First-principles data

formula; symmetry; case; method; remark; result
ZnAlSbTe; R3m, No. 160; -; DFT (PBEsol); doubtful; "⟨ε∞⟩ 10.51; directionally averaged long-wavelength refractive index 3.241"
Mg3CdO4; Pmmm; -0.75% uniaxial strain along [100]; PET-MAD-S 1.6+D3(BJ) (machine-learned potential); -; V/N 10 Å³/atom